Simulation summary

[DFT-PBEsol] karelianite (V2O3), manganese-on-vanadium substitution, 6.25% Mn (remark: doubtful): density of states within about 0.4 eV of the Fermi level = 0.578 states/eV per atom, spin polarisation near the Fermi level = 21.36 %, net spin moment of the cell = 17.56 μB, largest spin moment on one atom = 3.062 μB
[PET-MAD-S 1.6 (machine-learned potential)] Ga2Mo3VC2 (P3m1, No. 156), (11-20) facet, 4.5 Å film: surface energy = 2.4 J/m2
[HISS] ordered MnAs0.5Sb0.5 (P-6m2, No. 187), (11-20) facet, 3.7 Å film (remark: doubtful: it includes the strain energy of another functional's geometry): surface energy = 0.5 J/m2
[r2SCAN+SOC] Ti3Ru (P4/mmm), (110) surface, 4.3 Å film: density of states within about 0.2 eV of the Fermi level = 1.189 states/eV per atom
[hybrid DFT (HSE06)] La4Te3S (R-3m), (11-20) surface, 4.4 Å film: computed band gap = 0.0 eV
[PET-MAD-S 1.6 (machine-learned potential)] Al4CuRu3 (P4/mmm, No. 123): bulk modulus = 190 GPa
[r2SCAN-L] Sc3Lu5C6 (P1, No. 1): hole mass (harmonic mean over directions) = 0.224 m_e
[PET-OMat-S (machine-learned potential)] Pt5PdCo5Ni (Cm): bulk modulus = 160 GPa